We ran r2SCAN meta-GGA on a neutral arsenic self-interstitial (Asᵢ) in In₆PAs₂Sb₃ in Cm (24-atom cell) and found that its total magnetization of the cell is 1 μ_B and its maximum site-projected spin moment is 0.287 μ_B. When the Ag₂HgGeS₂Te₂(1 1 0) surface in Fmm2 (6.0 Å film) is calculated with HSE06 hybrid DFT, the E_vac − E_CBM is 3.83 eV. When N substituting for P (site 1 of 2) in Ga7P2As3Sb2 in R3m (12.5% N) is calculated with r²SCAN+rVV10, the theoretical E_LUMO − E_HOMO is 0.000 eV. We ran r²SCAN+D3(BJ) on Sn₂GeSSe₅ in Cm and found that its G_VRH is 20.61 GPa, its Hill Young's modulus EH is 51.57 GPa, its formation energy referenced to the P31m phases of Sn₃SSe₅ and Ge₃SSe₅ is 12.72 meV atom⁻¹ and its νH is 0.251. When the Ba₃MnN₃(0001) surface in P6₃/m (10.9 Å film) is calculated with r²SCAN+rVV10, the magnetic moment per atom is 0.14 μB/atom. We ran r2SCAN meta-GGA on the Zr₂IrPtSi₂(0 1 0) surface in Pmn2₁ (13.1 Å film) and found that its E_vac − EF is 4.88 eV. We ran r2SCAN meta-GGA on the RhCo(101̄0) surface in P3̄m1 (4.5 Å film) and found that its theoretical VBM–CBM gap is 0.00 eV. We ran MS0 on magnesium on the niobium site (Mg_Nb) in D022 niobium trialuminide (1 in 9) and found that its density of states within about 0.4 eV of the Fermi energy is 0.193 states/eV per atom. When Ti₂CSb in R3̄m is calculated with HISS, the theoretical VBM–CBM gap is 0.00 eV. We ran vdW-DF2 on Mg₄NiO₅ in C2/m (remark: doubtful: it includes the strain energy of another functional's geometry) and found that its formation energy from the elements is -2.70 eV/atom. When an ultrathin sheet of SnInSbTe₄ in R3m (1 layer) is calculated with DFT-LDA (remark: doubtful), the E_vac − E_CBM is 5.07 eV. We ran DFT (PBEsol) on a (101̄0)-cut slab of LuAgSn (about 8 Å thick, with Li for the outermost Ag) and found that its density of states within about 0.2 eV of the Fermi energy is 0.692 states/eV per atom. When manganese on the indium site (Mn_In) in wurtzite indium(III) nitride in P6₃mc (12.5% Mn) is calculated with r²SCAN+rVV10, the theoretical E_LUMO − E_HOMO is 0.000 eV. When Rb₂NbVO₂I₈ in P1̄ is calculated with HSE06+D3(BJ), the theoretical VBM–CBM gap is 0.00 eV. We ran MS0 on silver on the gold site (Ag_Au) in HfAuIn in F4̄3m (1 in 16) (remark: doubtful: it includes the strain energy of another functional's geometry) and found that its substitution energy is 1.50 eV. We ran HSE06 hybrid DFT on the Zr₄Ta₂C₅(1 1 0) surface in C2/m (9.3 Å film) and found that its E_vac − EF is 2.66 eV.